Calculations on La0.75Mg0.25O1.123N0.168 glass with r2SCAN+rVV10 (remark: a learned potential made the glass; this method failed its lab check; its conductivities tend to be low) yield a Allen-Feldman thermal conductivity (100 K) of 0.417 W/(m K), a Allen-Feldman thermal conductivity (150 K) of 0.554 W/(m K), a Allen-Feldman thermal conductivity (200 K) of 0.644 W/(m K), a Allen-Feldman thermal conductivity (250 K) of 0.702 W/(m K), a Allen-Feldman thermal conductivity (400 K) of 0.785 W/(m K) and a Allen-Feldman thermal conductivity (500 K) of 0.809 W/(m K).

Calculations on As11Sb50Se39 glass with r2SCAN+rVV10 (remark: a learned potential made the glass) yield a mean Born charge (As) of -0.70 e, a mean Born charge (Sb) of 2.07 e and a mean Born charge (Se) of -2.46 e.